Simulation summary

BaPt4Si4 (space group I4/m), (100) surface, 12.7 Å film
functional: PBEsol
work function φ: 4.27 eV

Ca2MgCu3As4 (space group P-4m2), Au substituting for Cu (4-fold site), 1 in 12
functional: HSE06
substitution energy: 0.00 eV

Zr2Ni2Au (space group P4/mbm), substitutional W impurity at the Zr site, 1 in 12
functional: HSE06
near-Fermi-level density of states (DOS, window half-width ≈ 0.4 eV): 0.468 states/eV per atom

Mg3Cd2Zn2O7 (space group Cm), neutral Mg vacancy (site 1 of 3), 42-atom cell
functional: BLYP
net μ_spin per cell: 1.976 μ_B
largest local magnetic moment (spin contribution): 0.307 μ_B